Computed values

crystal & case & method & remark & mixing enthalpy ΔH$_{mix}$ with respect to BN and AlN in the same 2D structure [meV per atom] \\
\hline
AlBN$_{2}$ & ultrathin sheet & PET-OMAD-S (machine-learned potential) & doubtful: the cell and its end members may not have kept one structure & 280.6 \\
Al3BN4 & sheet & PBE+D3 & doubtful: the cell and its end members may not have kept one structure & 192.4 \\